We ran r2SCAN meta-GGA on Ti3Mo2Ir (Cmmm) and found that its Mo quadrupolar asymmetry parameter η_Q is 0.20, its main component V_zz of the EFG tensor at Ir is 19.4 ×10²¹ V/m² and its Ir quadrupolar asymmetry parameter η_Q is 0.20.
We ran r2SCAN+rVV10 on Ba2P (Pnnm) and found that its Ba quadrupolar asymmetry parameter η_Q is 1 and its P quadrupolar asymmetry parameter η_Q is 0.48.
We ran r2SCAN meta-GGA on intermetallic Mg₆RhAu₅ (Cmmm) and found that its Rh quadrupolar asymmetry parameter η_Q is 0.45.
We ran r2SCAN meta-GGA on Ca2FeIr3Ge4 (P-4m2) and found that its Fe quadrupolar asymmetry parameter η_Q is 0.53.
When intermetallic Sr₈NiAu₂ (C2/m) is calculated with r2SCAN meta-GGA, the Ni quadrupolar asymmetry parameter η_Q is 0.37, the main component V_zz of the EFG tensor at Au is -10.9 ×10²¹ V/m² and the Au quadrupolar asymmetry parameter η_Q is 0.35.
When intermetallic V₂RuIr (Immm) is calculated with r2SCAN meta-GGA, the Ru quadrupolar asymmetry parameter η_Q is 0.81.
We ran r2SCAN meta-GGA on intermetallic Ti₅Pt₆Cu (Immm) and found that its Cu quadrupolar asymmetry parameter η_Q is 0.28.
We ran r2SCAN meta-GGA on intermetallic VRh₂Pt₃ (Fddd) and found that its V quadrupolar asymmetry parameter η_Q is 0.20 and its Rh quadrupolar asymmetry parameter η_Q is 0.22.
We ran r2SCAN meta-GGA on MoPdPt (Pmmn) and found that its Mo quadrupolar asymmetry parameter η_Q is 0.01.
When Al₂ZnPt₂RhZr₃ (Amm2) is calculated with r2SCAN meta-GGA, the Al quadrupolar asymmetry parameter η_Q is 0.27.
When calcium yttrium boride (CaYB) (Cmcm) is calculated with r2SCAN meta-GGA, the B quadrupolar asymmetry parameter η_Q is 0.03.
We ran r2SCAN+rVV10 on InAsTe₃ (P2₁/m) and found that its In quadrupolar asymmetry parameter η_Q is 0.01.
When intermetallic RhIrBi₆ (P1̄) is calculated with r2SCAN+rVV10, the Rh quadrupolar asymmetry parameter η_Q is 0.22, the main component V_zz of the EFG tensor at Ir is -9.56 ×10²¹ V/m², the Ir quadrupolar asymmetry parameter η_Q is 0.54, the absolute value of eQV_zz/h at the iridium nucleus is 189 MHz and the highest zero-field quadrupole resonance frequency of the Ir nuclei is 98.8 MHz.
We ran r2SCAN meta-GGA on intermetallic Sc₂HfAu₃ (Cmmm) and found that its Hf quadrupolar asymmetry parameter η_Q is 0.49.
When ytterbium silver gold silicide (YbAgAuSi₂) (I4̄m2) is calculated with r2SCAN meta-GGA, the Si quadrupolar asymmetry parameter η_Q is 0.50.